Simulation summary

the aqueous cleavage of the Hf-O bond of Hf(OH)3-OTi(OH)3 (a cluster model of doped or mixed HfO2) by HCl, 3 further explicit waters, etchant at 1 mol/L, its parts already together, a path on which the metal first binds the new group; ωB97M-V/SMD//B3LYP-D4 (remark: this method missed its lab check; the metal has fewer neighbors than in many solids, so may react far more easily than its film; the metal may hold too few waters; ωB97M-V's barriers on metals are below measured ones; forms with a further bridge, which can be much lower, were left out); electronic part (gas phase) of the Gibbs activation barrier at 25 °C: 38.2 kJ mol⁻¹; continuum solvation correction ΔΔG_solv to the free-energy barrier at 25 °C: 18.9 kJ mol⁻¹; ΔZPE term of the free-energy barrier ΔG‡ at 25 °C: 1.0 kJ mol⁻¹; thermal enthalpy correction to ΔG‡ (excluding ZPE) at 25 °C: -4.3 kJ mol⁻¹; activation entropy term −TΔS‡ at 25 °C: 10.9 kJ mol⁻¹
aqueous cleavage of the Si-Si bond of Si(OH)2-Si on an edge of a ten-atom silicon cage capped with H, as on a (100) face (a cluster model of silicon), by OH⁻ with N(CH3)4⁺, reactants plus 3 explicit H2O, preformed etchant complex conc. 1 M, associative mechanism; ωB97M-V/SMD//B3LYP-D4 (remark: this method missed its lab check); electronic part (gas phase) of the Gibbs activation barrier at 25 °C: 61.8 kJ mol⁻¹; continuum solvation correction ΔΔG_solv to the free-energy barrier at 25 °C: -5.6 kJ mol⁻¹; ΔZPE term of the free-energy barrier ΔG‡ at 25 °C: -3.6 kJ mol⁻¹; thermal enthalpy correction to ΔG‡ (excluding ZPE) at 25 °C: -2.1 kJ mol⁻¹; activation entropy term −TΔS‡ at 25 °C: 5.8 kJ mol⁻¹
wet-etch step in which H3PO4 in water breaks the Zn-S bond of the ZnS cluster model Zn(OH)(H2O)2-SH, 3 additional explicit water molecules, 1 M etchant, pathway in which the metal first binds the incoming group; ωB97M-V/SMD//B3LYP-D4 (remark: this method missed its lab check; the metal has fewer neighbors than in many solids, so may react far more easily than its film; the metal may hold too few waters; ωB97M-V's barriers on metals are below measured ones); electronic part (gas phase) of the Gibbs activation barrier at 25 °C: 37.4 kJ mol⁻¹; continuum solvation correction ΔΔG_solv to the free-energy barrier at 25 °C: 22.1 kJ mol⁻¹; ΔZPE term of the free-energy barrier ΔG‡ at 25 °C: -5.4 kJ mol⁻¹; thermal enthalpy correction to ΔG‡ (excluding ZPE) at 25 °C: -0.9 kJ mol⁻¹; activation entropy term −TΔS‡ at 25 °C: 2.3 kJ mol⁻¹
H3O⁺-assisted hydrolysis of Si(OSiH3)2F–OSiH3 (a cluster mimicking SiO2) at the Si–O bond in water, 3 additional explicit water molecules, 1 M etchant, associative mechanism; ωB97M-V/SMD//B3LYP-D4 (remark: this method missed its lab check; probably too high, as the hydronium must stay beside the bond); electronic part (gas phase) of the Gibbs activation barrier at 25 °C: 44.8 kJ mol⁻¹; continuum solvation correction ΔΔG_solv to the free-energy barrier at 25 °C: -21.6 kJ mol⁻¹; ΔZPE term of the free-energy barrier ΔG‡ at 25 °C: 2.4 kJ mol⁻¹; thermal enthalpy correction to ΔG‡ (excluding ZPE) at 25 °C: -7.0 kJ mol⁻¹; activation entropy term −TΔS‡ at 25 °C: 72.8 kJ mol⁻¹
Sn(OH)3–OGa(OH)2(H2O) model cluster of an In-, Ga-, Zn- or Sn-containing oxide (e.g. IGZO, ITO) undergoing Sn–O bond cleavage by HF2⁻ in water, 3 additional explicit water molecules, 1 M etchant, pathway in which the metal first binds the incoming group; ωB97M-V/SMD//B3LYP-D4 (remark: this method missed its lab check; the metal has fewer neighbors than in many solids, so may react far more easily than its film; the metal may hold too few waters; ωB97M-V's barriers on metals are below measured ones; forms with a further bridge, which can be much lower, were left out); electronic part (gas phase) of the Gibbs activation barrier at 25 °C: 23.8 kJ mol⁻¹; continuum solvation correction ΔΔG_solv to the free-energy barrier at 25 °C: 15.0 kJ mol⁻¹; ΔZPE term of the free-energy barrier ΔG‡ at 25 °C: -0.5 kJ mol⁻¹; thermal enthalpy correction to ΔG‡ (excluding ZPE) at 25 °C: -0.8 kJ mol⁻¹; activation entropy term −TΔS‡ at 25 °C: 0.9 kJ mol⁻¹
aqueous Si-Si bond oxidation reaction Si(OH)3-SiH(SiH3)2 + H2O2 (cluster model of silicon), explicit solvation by 3 extra waters, 1 molar etchant, oxidation in more than one elementary step; ωB97M-V/SMD//B3LYP-D4 (remark: this method missed its lab check); electronic part (gas phase) of the Gibbs activation barrier at 25 °C: -33.7 kJ mol⁻¹; continuum solvation correction ΔΔG_solv to the free-energy barrier at 25 °C: 72.3 kJ mol⁻¹; ΔZPE term of the free-energy barrier ΔG‡ at 25 °C: 4.5 kJ mol⁻¹; thermal enthalpy correction to ΔG‡ (excluding ZPE) at 25 °C: -4.6 kJ mol⁻¹; activation entropy term −TΔS‡ at 25 °C: 64.5 kJ mol⁻¹
reaction in which aqueous acid, as H3O⁺, hydrolyzes the Hf–N bond of a HfF3-NHHf(OH)3 cluster mimicking an oxidized hafnium nitride surface, with 3 extra water molecules treated explicitly, 1 mol L⁻¹ etchant, via hydrolysis; ωB97M-V/SMD//B3LYP-D4 (remark: this method missed its lab check; the metal has fewer neighbors than in many solids, so may react far more easily than its film; the metal may hold too few waters; ωB97M-V's barriers on metals are below measured ones; forms with a further bridge, which can be much lower, were left out); electronic part (gas phase) of the Gibbs activation barrier at 25 °C: 80.7 kJ mol⁻¹; continuum solvation correction ΔΔG_solv to the free-energy barrier at 25 °C: -2.3 kJ mol⁻¹; ΔZPE term of the free-energy barrier ΔG‡ at 25 °C: -4.2 kJ mol⁻¹; thermal enthalpy correction to ΔG‡ (excluding ZPE) at 25 °C: -0.7 kJ mol⁻¹; activation entropy term −TΔS‡ at 25 °C: 0.8 kJ mol⁻¹
aqueous Ge(OGeH3)(OH)2-OGeH3 + HF + H3O⁺ reaction (Ge–O cleavage, GeO2 cluster model), reactants plus 3 explicit H2O, preformed etchant complex conc. 1 M, associative mechanism; ωB97M-V/SMD//B3LYP-D4 (remark: this method missed its lab check); electronic part (gas phase) of the Gibbs activation barrier at 25 °C: -147.2 kJ mol⁻¹; continuum solvation correction ΔΔG_solv to the free-energy barrier at 25 °C: 106.7 kJ mol⁻¹; ΔZPE term of the free-energy barrier ΔG‡ at 25 °C: 9.5 kJ mol⁻¹; thermal enthalpy correction to ΔG‡ (excluding ZPE) at 25 °C: -1.3 kJ mol⁻¹; activation entropy term −TΔS‡ at 25 °C: 59.3 kJ mol⁻¹
water-induced splitting of the Si–N linkage of SiF3-N(SiH3)2 (a molecular model of silicon nitride) in aqueous media, 6 additional explicit water molecules, pure water, associative mechanism; ωB97M-V/SMD//B3LYP-D4 (remark: this method missed its lab check; the vibrations don't confirm a saddle; ωB97M-V's Si-N barriers are far below those from measured etch rates); electronic part (gas phase) of the Gibbs activation barrier at 25 °C: -8.9 kJ mol⁻¹; continuum solvation correction ΔΔG_solv to the free-energy barrier at 25 °C: -13.9 kJ mol⁻¹; ΔZPE term of the free-energy barrier ΔG‡ at 25 °C: 6.9 kJ mol⁻¹; thermal enthalpy correction to ΔG‡ (excluding ZPE) at 25 °C: 0.6 kJ mol⁻¹; activation entropy term −TΔS‡ at 25 °C: 48.7 kJ mol⁻¹
Si–H bond oxidation by peracetic acid (PAA) in water for the SiH(GeH3)(OH)-H cluster model of SiGe, explicit solvation by 3 extra waters, 1 molar etchant, oxidation in more than one elementary step; ωB97M-V/SMD//B3LYP-D4 (remark: this method missed its lab check); electronic part (gas phase) of the Gibbs activation barrier at 25 °C: 43.5 kJ mol⁻¹; continuum solvation correction ΔΔG_solv to the free-energy barrier at 25 °C: 3.8 kJ mol⁻¹; ΔZPE term of the free-energy barrier ΔG‡ at 25 °C: 3.7 kJ mol⁻¹; thermal enthalpy correction to ΔG‡ (excluding ZPE) at 25 °C: -1.9 kJ mol⁻¹; activation entropy term −TΔS‡ at 25 °C: 56.8 kJ mol⁻¹
aqueous oxidation of the Si-H bond of Si(SiH3)(NH2)(OH)-H (a cluster model of silicon with nitrogen) by HO2⁻, explicit solvation by 3 extra waters, 1 molar etchant, oxidation in more than one elementary step; ωB97M-V/SMD//B3LYP-D4 (remark: this method missed its lab check; probably overstates the barrier, as another protonated group would leave first; B3LYP-D4 and ωB97M-V disagree, so the saddle may be misplaced; probably too high, as this functional overestimates saddles with a long O-O bond); electronic part (gas phase) of the Gibbs activation barrier at 25 °C: 41.2 kJ mol⁻¹; continuum solvation correction ΔΔG_solv to the free-energy barrier at 25 °C: 30.3 kJ mol⁻¹; ΔZPE term of the free-energy barrier ΔG‡ at 25 °C: -9.0 kJ mol⁻¹; thermal enthalpy correction to ΔG‡ (excluding ZPE) at 25 °C: -2.3 kJ mol⁻¹; activation entropy term −TΔS‡ at 25 °C: 5.0 kJ mol⁻¹
the aqueous oxidation of the Si-Sb bond of SiH2(OH)-SbH2 (a cluster model of antimony-doped silicon) by H2O2 with F⁻, 3 further explicit waters, etchant at 1 mol/L, its parts already together, multistep oxidation; ωB97M-V/SMD//B3LYP-D4 (remark: this method missed its lab check); electronic part (gas phase) of the Gibbs activation barrier at 25 °C: -24.4 kJ mol⁻¹; continuum solvation correction ΔΔG_solv to the free-energy barrier at 25 °C: 53.3 kJ mol⁻¹; ΔZPE term of the free-energy barrier ΔG‡ at 25 °C: -7.0 kJ mol⁻¹; thermal enthalpy correction to ΔG‡ (excluding ZPE) at 25 °C: 3.2 kJ mol⁻¹; activation entropy term −TΔS‡ at 25 °C: 43.5 kJ mol⁻¹
the aqueous oxidation of the Ge-Si bond of Ge(OH)F2-SiH3 (a cluster model of SiGe) by H2O2, 3 further explicit waters, etchant at 1 mol/L, multistep oxidation; ωB97M-V/SMD//B3LYP-D4 (remark: this method missed its lab check; probably too high, as this functional overestimates saddles with a long O-O bond; ωB97M-V's barriers for Ge and SiGe are far above those from measured etch rates); electronic part (gas phase) of the Gibbs activation barrier at 25 °C: 148.9 kJ mol⁻¹; continuum solvation correction ΔΔG_solv to the free-energy barrier at 25 °C: -35.8 kJ mol⁻¹; ΔZPE term of the free-energy barrier ΔG‡ at 25 °C: -13.0 kJ mol⁻¹; thermal enthalpy correction to ΔG‡ (excluding ZPE) at 25 °C: 2.0 kJ mol⁻¹; activation entropy term −TΔS‡ at 25 °C: -5.6 kJ mol⁻¹
Ge(GeH3)(OH)2-GeH3 + HF reaction in water (Ge-Ge cleavage, Ge cluster model), cluster-continuum, 1 added explicit waters, etchant at 1 M, direct pathway without adduct intermediate; ωB97M-V/SMD//B3LYP-D4 (remark: this method missed its lab check; ωB97M-V's barriers for Ge and SiGe are far above those from measured etch rates); electronic part (gas phase) of the Gibbs activation barrier at 25 °C: 165.0 kJ mol⁻¹; continuum solvation correction ΔΔG_solv to the free-energy barrier at 25 °C: -40.7 kJ mol⁻¹; ΔZPE term of the free-energy barrier ΔG‡ at 25 °C: 6.6 kJ mol⁻¹; thermal enthalpy correction to ΔG‡ (excluding ZPE) at 25 °C: -1.6 kJ mol⁻¹; activation entropy term −TΔS‡ at 25 °C: 47.3 kJ mol⁻¹
aqueous cleavage of the Si-O bond of SiF3-OAl(OH)3⁻ (a cluster model of a silicate of Al) by acid hydrolysis with H3O⁺, 3 additional explicit water molecules, 1 M etchant, associative mechanism; ωB97M-V/SMD//B3LYP-D4 (remark: this method missed its lab check; the metal has fewer neighbors than in many solids, so may react far more easily than its film; the metal may hold too few waters; forms with a further bridge, which can be much lower, were left out); electronic part (gas phase) of the Gibbs activation barrier at 25 °C: 64.1 kJ mol⁻¹; continuum solvation correction ΔΔG_solv to the free-energy barrier at 25 °C: -21.2 kJ mol⁻¹; ΔZPE term of the free-energy barrier ΔG‡ at 25 °C: -4.1 kJ mol⁻¹; thermal enthalpy correction to ΔG‡ (excluding ZPE) at 25 °C: -2.8 kJ mol⁻¹; activation entropy term −TΔS‡ at 25 °C: 7.4 kJ mol⁻¹
aqueous cleavage of the Si-Si bond of SiH2-Si on an edge of a ten-atom silicon cage capped with H, as on a (100) face (a cluster model of silicon), by OH⁻ with N(CH3)4⁺, reactants plus 3 explicit H2O, preformed etchant complex conc. 1 M, associative mechanism; ωB97M-V/SMD//B3LYP-D4 (remark: this method missed its lab check); electronic part (gas phase) of the Gibbs activation barrier at 25 °C: -94.4 kJ mol⁻¹; continuum solvation correction ΔΔG_solv to the free-energy barrier at 25 °C: 64.5 kJ mol⁻¹; ΔZPE term of the free-energy barrier ΔG‡ at 25 °C: 9.7 kJ mol⁻¹; thermal enthalpy correction to ΔG‡ (excluding ZPE) at 25 °C: -1.1 kJ mol⁻¹; activation entropy term −TΔS‡ at 25 °C: 58.9 kJ mol⁻¹
SiGe oxide etching by OH⁻(aq) (cluster Ge(OH)F2-OSiH3, Ge-O bond broken), 3 additional explicit water molecules, 1 M etchant, associative mechanism; ωB97M-V/SMD//B3LYP-D4 (remark: this method missed its lab check); electronic part (gas phase) of the Gibbs activation barrier at 25 °C: 83.4 kJ mol⁻¹; continuum solvation correction ΔΔG_solv to the free-energy barrier at 25 °C: -26.5 kJ mol⁻¹; ΔZPE term of the free-energy barrier ΔG‡ at 25 °C: -9.3 kJ mol⁻¹; thermal enthalpy correction to ΔG‡ (excluding ZPE) at 25 °C: -5.7 kJ mol⁻¹; activation entropy term −TΔS‡ at 25 °C: 13.8 kJ mol⁻¹
reaction in which H2PO4⁻ helps water split the Si–N bond of the silicon nitride model fragment SiF3-N(SiH3)2 in an aqueous medium, 3 additional explicit water molecules, 1 M etchant, associative mechanism; ωB97M-V/SMD//B3LYP-D4 (remark: this method missed its lab check; another of the molecules may react from a side branch more easily; another path, with a much lower barrier, may be taken instead; ωB97M-V's Si-N barriers are far below those from measured etch rates); electronic part (gas phase) of the Gibbs activation barrier at 25 °C: 40.2 kJ mol⁻¹; continuum solvation correction ΔΔG_solv to the free-energy barrier at 25 °C: -1.1 kJ mol⁻¹; ΔZPE term of the free-energy barrier ΔG‡ at 25 °C: -2.7 kJ mol⁻¹; thermal enthalpy correction to ΔG‡ (excluding ZPE) at 25 °C: -4.0 kJ mol⁻¹; activation entropy term −TΔS‡ at 25 °C: 9.3 kJ mol⁻¹
aqueous-phase oxidation of the silicon–germanium bond in SiH3-GeH3 (a model cluster for SiGe) using H2O2 as the oxidant along with HF, 3 extra waters included explicitly, relative to the preassociated etchant at 1 M, multistep oxidation path; ωB97M-V/SMD//B3LYP-D4 (remark: this method missed its lab check; ωB97M-V's barriers for Ge and SiGe are far above those from measured etch rates); electronic part (gas phase) of the Gibbs activation barrier at 25 °C: 118.5 kJ mol⁻¹; continuum solvation correction ΔΔG_solv to the free-energy barrier at 25 °C: -31.8 kJ mol⁻¹; ΔZPE term of the free-energy barrier ΔG‡ at 25 °C: -3.7 kJ mol⁻¹; thermal enthalpy correction to ΔG‡ (excluding ZPE) at 25 °C: 0.1 kJ mol⁻¹; activation entropy term −TΔS‡ at 25 °C: 47.5 kJ mol⁻¹
aqueous cleavage of the Hf-O bond of Hf(OH)3-OY(OH)2(H2O) (a cluster model of doped or mixed HfO2) by acid hydrolysis with H3O⁺, with 3 extra water molecules treated explicitly, 1 mol L⁻¹ etchant, via hydrolysis; ωB97M-V/SMD//B3LYP-D4 (remark: this method missed its lab check; the metal has fewer neighbors than in many solids, so may react far more easily than its film; the metal may hold too few waters; ωB97M-V's barriers on metals are below measured ones; forms with a further bridge, which can be much lower, were left out); electronic part (gas phase) of the Gibbs activation barrier at 25 °C: 67.2 kJ mol⁻¹; continuum solvation correction ΔΔG_solv to the free-energy barrier at 25 °C: -0.1 kJ mol⁻¹; thermal enthalpy correction to ΔG‡ (excluding ZPE) at 25 °C: 0.6 kJ mol⁻¹
aqueous-phase rupture of the Ge–N linkage in GeF3-NH2, a molecular model of surface-oxidised germanium nitride, by H2O2 whose O–O bond stays unbroken, 3 additional explicit water molecules, 1 M etchant, associative mechanism; ωB97M-V/SMD//B3LYP-D4 (remark: this method missed its lab check); electronic part (gas phase) of the Gibbs activation barrier at 25 °C: -9.1 kJ mol⁻¹; continuum solvation correction ΔΔG_solv to the free-energy barrier at 25 °C: 98.0 kJ mol⁻¹; ΔZPE term of the free-energy barrier ΔG‡ at 25 °C: -6.4 kJ mol⁻¹; thermal enthalpy correction to ΔG‡ (excluding ZPE) at 25 °C: -3.7 kJ mol⁻¹; activation entropy term −TΔS‡ at 25 °C: 6.5 kJ mol⁻¹
cleavage of Si-C in Si(OH)3-C2H5(aq) under acid hydrolysis by H3O⁺, cluster model of an as-deposited or plasma-exposed low-k dielectric film, 1 M etchant, +3 explicit H2O, dissociative route; ωB97M-V/SMD//B3LYP-D4 (remark: this method missed its lab check; probably too high, as the hydronium must stay beside the bond); electronic part (gas phase) of the Gibbs activation barrier at 25 °C: 59.4 kJ mol⁻¹; continuum solvation correction ΔΔG_solv to the free-energy barrier at 25 °C: 52.4 kJ mol⁻¹; ΔZPE term of the free-energy barrier ΔG‡ at 25 °C: 2.2 kJ mol⁻¹; thermal enthalpy correction to ΔG‡ (excluding ZPE) at 25 °C: -4.4 kJ mol⁻¹; activation entropy term −TΔS‡ at 25 °C: 61.5 kJ mol⁻¹
the aqueous cleavage of the Si-Si bond of Si(OH)F-Si on an edge of a ten-atom cage cut from silicon and capped with H, as on a (100) face (a cluster model of silicon) by OH⁻ with N(CH3)4⁺, 3 further explicit waters, etchant at 1 mol/L, its parts already together, associative path; ωB97M-V/SMD//B3LYP-D4 (remark: this method missed its lab check); electronic part (gas phase) of the Gibbs activation barrier at 25 °C: 91.1 kJ mol⁻¹; continuum solvation correction ΔΔG_solv to the free-energy barrier at 25 °C: -31.0 kJ mol⁻¹; ΔZPE term of the free-energy barrier ΔG‡ at 25 °C: -10.4 kJ mol⁻¹; thermal enthalpy correction to ΔG‡ (excluding ZPE) at 25 °C: -4.1 kJ mol⁻¹; activation entropy term −TΔS‡ at 25 °C: 10.3 kJ mol⁻¹
MoO2(OH)-OMoO2OH + HF2⁻ + NH4⁺ reaction (aqueous, Mo-O cleavage, MoO3 cluster model), microsolvated by 3 additional H2O, c(preassociated etchant) = 1 mol/L, entering ligand first adds to the metal center; ωB97M-V/SMD//B3LYP-D4 (remark: this method missed its lab check; a lower path may exist; the metal has fewer neighbors than in many solids, so may react far more easily than its film; the metal may hold too few waters; ωB97M-V's barriers on metals are below measured ones; forms with a further bridge, which can be much lower, were left out); electronic part (gas phase) of the Gibbs activation barrier at 25 °C: 89.3 kJ mol⁻¹; continuum solvation correction ΔΔG_solv to the free-energy barrier at 25 °C: -28.4 kJ mol⁻¹; ΔZPE term of the free-energy barrier ΔG‡ at 25 °C: -17.4 kJ mol⁻¹; thermal enthalpy correction to ΔG‡ (excluding ZPE) at 25 °C: -1.1 kJ mol⁻¹; activation entropy term −TΔS‡ at 25 °C: -0.2 kJ mol⁻¹